Calculated properties

crystal, space group, case, method, remark, work function [eV]
Al3V2, "P4/m, No. 83", "(110) surface plane, 8.5 Å thick film", PBEsol, -, 4.1
AuRh2La2, "P4/mbm, No. 127", "(100) surface plane, 7.4 Å thick film", HSEsol+SOC, -, 2.6
CuZr2Hf, "P4/mmm, No. 123", "(110) surface plane, 8.9 Å thick film", HSE06, -, 3.9
Sn2Pd4ScY, "R-3m, No. 166", "(11-20) surface plane, 4.6 Å thick film", r2SCAN, -, 3.5
Ti2TaCo3, Imma, "(001) surface, 17.6 Å film", r2SCAN, -, 4.4
Ga2ZnSr, "Cmcm, No. 63", "(001) surface plane, 6.7 Å thick film", PBEsol, -, 2.6
Fe3B, Pnma, "(010) surface, 6.5 Å film", PBEsol+SOC, -, 4.0
Zn4PdPt5, "P4/mmm, No. 123", "(110) surface plane, 7.9 Å thick film", PBEsol, -, 5.1
Sn4NiPd, "P2_1/c, No. 14", "(010) surface plane, 10.4 Å thick film", HSE06, "doubtful: the cells may differ in a second way, such as a distortion that only some of them made, so their differences needn't come from the stated change", 4.3
GaIrYLa, -, "(010)-oriented slab, ~10 Å thick, indexed on the ordered crystal's axes, outermost Ga replaced by In", HISS+SOC, -, 3.0
Co4Rh3, "R-3m, No. 166", "(11-20) surface plane, 6.5 Å thick film", GAM, -, 4.2
PdMnYSi2, "I-4m2, No. 119", "(100) surface plane, 4.0 Å thick film", HSE06, -, 4.2
AgAuTiMg, "F-43m, No. 216", "(110) surface plane, 11.4 Å thick film", LDA, -, 4.3
Zn2AuMn, "I-4m2, No. 119", "(100) surface plane, 4.0 Å thick film", HSE06, -, 4.0
InTa4Se4S4, "F-43m, No. 216", "(001) surface plane, 15.6 Å thick film", PBEsol, -, 4.7
Pd3La3Ge, "Imm2, No. 44", "(010) surface plane, 8.6 Å thick film", HSE06, -, 3.2